We ran PBEsol on r2SCAN geometries on K on W's site in amorphous W50Si20N30 (mean over sites) (remark: not checked against measurements; a learned potential made the glass; some hops differ from the host atom's; only 1 site gave a value; sites were chosen for an easy hop of the host's atom) and found that its energy gained on bringing a W vacancy from far away to a neighbouring site is 0.88 eV. When Zr on W's site in amorphous W50Si20N30 (mean over sites) is calculated with r²SCAN (remark: not checked against measurements; a learned potential made the glass; some hops differ from the host atom's; sites were chosen for an easy hop of the host's atom), the energy gained on bringing a W vacancy from far away to a neighbouring site is 0.81 eV. We ran PBEsol on r2SCAN geometries on K_W substitutional defect in amorphous W36Si14N50 (averaged over the different sites) (remark: not checked against measurements; a learned potential made the glass; only 1 site gave a value; sites were chosen for an easy hop of the host's atom) and found that its energy gained on bringing a W vacancy from far away to a neighbouring site is 0.94 eV.